Formula & Space group & Case & Functional & Theoretical smallest direct gap [eV] \\
\hline
MgCrO$_{4}$ (magnesium chromate) & No. 63 & - & r2SCAN0 & 4.762 \\
AsScSe$_{2}$Te & - & 2D sheet & LDA & 1.227 \\